crystal & space group & case & functional & remark & γ$_{surf}$ [J/m²] \\
\hline
strontium peroxide (SrO$_{2}$) & #71 & (001) facet, d$_{slab}$ = 9.7 Å & PBEsol+D3(BJ) & doubtful: it includes the strain energy of another functional's geometry & 0.9 \\
MgHf2Pt4Zn & R-3m & (10-10) surface, 5.2 Å film & HISS & doubtful: it includes the strain energy of another functional's geometry & 1.5 \\
Zn$_{4}$Pd$_{2}$Y & #136 & (100) facet, d$_{slab}$ = 11.0 Å & r2SCAN & - & 1.6 \\
Na2TlPO4 & I-42m & (100) surface, 8.4 Å film & r2SCAN & - & 0.6 \\
Cs2AgVS4 & Fddd & (010) surface, 17.4 Å film & HSE06 & - & 0.2 \\
NiAs-type magnesium selenide & - & (11$\bar{2}$0) facet, d$_{slab}$ = 11.5 Å & MACE-MPA-0+D3(BJ) (machine-learned potential) & - & 0.8 \\
ordered Cd$_{0.5}$Zn$_{0.5}$S$_{0.75}$Se$_{0.25}$ & #160 & (11$\bar{2}$0) facet, d$_{slab}$ = 8.0 Å & HISS & doubtful: it includes the strain energy of another functional's geometry & 0.4 \\
Bi$_{7}$La$_{3}$ & #65 & (100) facet, d$_{slab}$ = 9.7 Å & LDA & doubtful: it includes the strain energy of another functional's geometry & 0.6 \\